Pd monomer at a close-packed step on Pt(100) | PBEsol (remark: the same calculation in r2SCAN+rVV10 missed its lab check on metal adatoms) | adsorption energy at the step's foot, from the free atom (negative if bound) -4.430 eV
the gas-phase ligand exchange Pt(CH3)2(cod) + SiCl4 → Pt(CH3)(cod)Cl + SiCl3CH3, cod: 1,5-cyclooctadiene | transition-state theory with Eckart tunneling on PBE0-D3(BJ)//ωB97X-D3(BJ) (remark: not checked against measurements; part of the path wasn't followed, so the barrier may be higher) | log10 of the rate constant in cm³ molecule⁻¹ s⁻¹ (100 °C, high-pressure limit) -32.1 | log10 of the rate constant in cm³ molecule⁻¹ s⁻¹ (200 °C, high-pressure limit) -28.7 | log10 of the rate constant in cm³ molecule⁻¹ s⁻¹ (300 °C, high-pressure limit) -26.4 | log10 of the rate constant in cm³ molecule⁻¹ s⁻¹ (400 °C, high-pressure limit) -24.8
WSi2 (I4/mmm), C trapped at a vacancy of W | r²SCAN+rVV10 on rescaled r²SCAN geometries (remark: not checked against measurements) | log10 of the vacancies per host atom needed to trap half of the C (100 °C) -27.1 | log10 of the vacancies per host atom needed to trap half of the C (400 °C) -14.9 | log10 of the vacancies per host atom needed to trap half of the C (800 °C) -9.3
α-cristobalite SiO2(101) surface with 4.9 single silanol groups/nm², reaction O-H* + Al(OMe)3 → O-Al(OMe)2* + MeOH (first ligand exchange), periodic cell with a 1.63 nm² cross section | rev-vdW-DF2//r²SCAN+rVV10 (remark: not checked against measurements) | adsorption energy before reaction (negative if bound) -1.77 eV | reaction energy (from the separated reactants to the separated products) -1.42 eV | reaction energy (from the separated reactants to the separated products, at the best site found) -1.60 eV | reaction energy (from the separated reactants to the adsorbed products, before desorption) -2.50 eV | desorption energy of the gaseous product 1.08 eV
interstitial H near the interface of pseudomorphic Al0.25Ga0.75As on GaAs(001), 5.7 Å into the GaAs from interface 1, bonded to 1 As + 1 Ga at charge +1, bonded to 1 Ga at charge -1 | TASK (remark: one site in one model; a metastable level in HSE06; the same calculation in HSE06 missed its lab check) | transition level above valence band of GaAs (+1/0) 1.22 eV
the reaction Ir(MeCp)(cod)* + O* → Ir(cyclo[CCH2CH2CHCHCH2CH2CH])(MeCp)* + OH* on Ir(100), cod: 1,5-cyclooctadiene | harmonic transition-state theory on r²SCAN+rVV10//rev-vdW-DF2 (remark: the same calculation in rev-vdW-DF2 missed its lab check on barriers; an adsorbate's ring lies on the surface, and has nearly left its metal; a lower path, on which other bonds change too, may exist) | log10 of the backward rate constant in s⁻¹ (300 °C, per site at unit coverages) -24.1
overlayer of Al2O3 on (001)-oriented In0.5Ga0.5As terminated by cations, O vacancy (charge +2; at the interface; nearest its centre are O at 1.5 Å, Ga at 1.9 Å and Al at 1.9 Å) in a stack | PBEsol on HSE06 geometries (remark: atoms' shifts narrowly missed their lab check; one small model of the interface; the alloy is an ordered stand-in) | initial-state O 1s binding-energy shift caused by the defect (one atom 3.6 Å from the defect's centre) 0.36 eV | initial-state In 3d binding-energy shift caused by the defect (one atom 4.0 Å from the defect's centre) 0.36 eV | initial-state Al 2p binding-energy shift caused by the defect (one atom 4.0 Å from the defect's centre) 1.14 eV | initial-state O 1s binding-energy shift caused by the defect (one atom 4.1 Å from the defect's centre, the lower in value of 2 sorts there) 0.37 eV | initial-state O 1s binding-energy shift caused by the defect (one atom 4.1 Å from the defect's centre, the higher in value of 2 sorts there) 0.45 eV
single Bi atom adsorbed at the B step edge (triangular microfacet) of Zn(0001) | PBEsol (remark: the adatom is metastable, as it's lower once it enters or rearranges the surface) | energy at the step's foot relative to the terrace -0.762 eV